PBEsol predicts that monoclinic NiP2 [C2/c] has a calculated bandgap energy of 0.21 eV. As measured, NiP2 (C2/c) has an optical gap of 0.73 eV (300 K, direct).